Computed values

With one-shot HSE06 on r2SCAN+rVV10 orbitals and geometries, we obtain for a Pca2_1 HfO2 (011) slab in vacuum (8 cation layers) (polar axis c, with 2 × (F⁻ added on the positive face and O replaced by F on the negative face) per 37 Å² cell) (remark: not checked against measurements; it may have no barrier to the lower form; only metastable; the k-mesh can miss a band edge) an ionisation energy of the positively polarised face of 6.97 eV, an ionization potential of the negatively polarized surface of 6.61 eV, an E_vac − E_CBM at the positive polar face of 1.74 eV, a χ (P⁻ surface) of 1.38 eV and a computed VBM–CBM gap (counting any surface states) of 5.23 eV. With HSE06 on r2SCAN geometries, we obtain for an O atom (bonded to 2 In and 1 Ga; to 1 In and 1 Ga without the defect; 3.53 Å from the defect) at interstitial H (charge +1; as a hydroxyl; nearest metals Zn at 2.4 Å, In at 2.6 Å, In at 2.7 Å, Zn at 2.9 Å and Zn at 3.0 Å) in amorphous InGaZnO4 (cooled at 3 K/ps) (remark: such values missed their lab check; a learned potential made the glass) a ¹⁷O C_Q of -4.71 MHz.